NaReSiO6 (P312, No. 149)
functional: r2SCAN meta-GGA
density: 5.25 g/cm³
energy above competing phases: 240 meV/atom
cohesive energy: 5.46 eV/atom

chalcopyrite copper gallium sulfide
functional: r2SCAN meta-GGA
density: 4.41 g/cm³
energy above competing phases: -68 meV/atom
cohesive energy: 3.87 eV/atom
observed: density 4.4 g/cm³ (gallite)

RbTlBr2 (R-3m, No. 166)
functional: r²SCAN+rVV10
density: 4.91 g/cm³
energy above competing phases: 23 meV/atom
cohesive energy: 2.98 eV/atom

SrGeOSe2 (P212121)
functional: r2SCAN meta-GGA
density: 4.45 g/cm³
energy above competing phases: -34 meV/atom
cohesive energy: 4.36 eV/atom
observed: density 4.6 g/cm³ (orthorhombic, calculated from X-ray cell)

Ca4AgZn4 (I4/mmm)
functional: r2SCAN meta-GGA
density: 3.93 g/cm³
cohesive energy: 2.14 eV/atom
states at Fermi level: 0.511 per eV per atom

K2MnP2O7 (P-421m, No. 113)
functional: r²SCAN+U
density: 2.78 g/cm³
energy above competing phases: 8 meV/atom

As4O3S3 (R-3)
functional: r²SCAN+D4
density: 3.30 g/cm³
energy above competing phases: 87 meV/atom

NO2Br (Pnma, No. 62)
functional: r²SCAN+rVV10
density: 2.88 g/cm³
energy above competing phases: 74 meV/atom
cohesive energy: 3.09 eV/atom

Cs3LiBS4 (P-1)
functional: GGA-PBE
density: 2.98 g/cm³
energy above competing phases: 17 meV/atom
cohesive energy: 3.52 eV/atom

bismuth orthoborate (BiBO3) (R3m, No. 160)
functional: r²SCAN+rVV10
density: 7.44 g/cm³
energy above competing phases: 50 meV/atom
cohesive energy: 5.47 eV/atom

CsIn3As2Te2 (I-4m2, No. 119)
functional: r²SCAN+rVV10
density: 5.44 g/cm³
energy above competing phases: 23 meV/atom
cohesive energy: 3.10 eV/atom

NiOsAl2 (P4/mmm, No. 123), without spin polarization
functional: r2SCAN meta-GGA
density: 9.87 g/cm³
cohesive energy: 5.58 eV/atom
states at Fermi level: 0.35 per eV per atom

CuMn2F6 (P42/mnm, No. 136)
functional: r²SCAN+U
density: 4.19 g/cm³

RaLaCuSe3 (Cmcm, No. 63)
functional: r2SCAN meta-GGA
density: 6.35 g/cm³
energy above competing phases: -47 meV/atom
cohesive energy: 4.65 eV/atom

Rh4Pt4In2P (P4/mmm, No. 123)
functional: r2SCAN meta-GGA
density: 14.27 g/cm³
energy above competing phases: 58 meV/atom
cohesive energy: 5.24 eV/atom
states at Fermi level: 0.64 per eV per atom

Lu2Mo2O7 (I41/a)
functional: r²SCAN+U
density: 8.18 g/cm³
energy above competing phases: 5 meV/atom

Ba2CoSbO6 (I4/mmm)
functional: r2SCAN meta-GGA
density: 6.84 g/cm³
energy above competing phases: 21 meV/atom
cohesive energy: 5.04 eV/atom

potassium dodecahydrododecaborate (K2B12H12) (Ama2, No. 40), without spin polarization
functional: r2SCAN meta-GGA
density: 1.31 g/cm³
cohesive energy: 4.40 eV/atom

potassium lutetium tetrafluoride (KLuF4) (I41/amd, No. 141)
functional: r2SCAN meta-GGA
density: 5.53 g/cm³
energy above competing phases: 63 meV/atom
cohesive energy: 5.33 eV/atom
observed: KLuF4 (phase not stated): density 5.2 g/cm³

cesium iodide (CsI) (Amm2, No. 38)
functional: GGA-PBE
density: 0.92 g/cm³
energy above competing phases: 151 meV/atom
cohesive energy: 2.44 eV/atom
observed: CsI (Pm-3m): density 4.5 g/cm³ (undoped); CsI (bcc, Pm-3m): cohesive energy 2.67 eV per atom

Na3MoS3 (C2/m, No. 12)
functional: r2SCAN meta-GGA
density: 2.70 g/cm³
cohesive energy: 3.59 eV/atom

KSnAs (P63mc)
functional: r²SCAN+rVV10
density: 4.16 g/cm³
energy above competing phases: -36 meV/atom
cohesive energy: 2.99 eV/atom

Li2Mg2GeO5 (Cmc21, No. 36)
functional: r2SCAN meta-GGA
density: 3.23 g/cm³
energy above competing phases: 100 meV/atom
cohesive energy: 4.85 eV/atom

hafnium disulfide (HfS2) (P-3m1, No. 164)
functional: GGA-PBE
density: 5.08 g/cm³
energy above competing phases: -85 meV/atom
cohesive energy: 5.75 eV/atom
observed: density 6.03 g/cm³